Crystal & System & Functional & Result \\
\hline
stepped Si(001)-2x1:H surface, SB steps, rebonded edge structure & reaction H* + H* → H2(g) (recombinative desorption) at two neighbouring rebonded atoms at a step's foot (Ge-H and Ge-H), lateral cell area of 4.73 nm² & r2SCAN+rVV10 & transition-state interatomic distance of the H–H bond made in the reaction 0.78 Å; TS bond length of the shorter of the two Ge–H bonds that are cleaved 2.38 Å; R(Ge-H) in the transition-state geometry, longer of the two bonds broken 2.40 Å; lower bound on the imaginary frequency of the transition state 181 cm-1 \\
Si(110), with one H on each top Si atom & reaction Si-H* + PH3 → Si-PH2* + H2, 1.25 nm² cell & r2SCAN+rVV10 & H-H separation at the saddle point (bond formed in the reaction) 1.07 Å; dTS(P–Si) of the bond formed in the reaction 2.49 Å; dTS(Si–H) of the bond cleaved in the reaction 1.78 Å; dTS(P–H) of the bond cleaved in the reaction 1.61 Å; lower bound on the imaginary frequency of the transition state 1318 cm-1 \\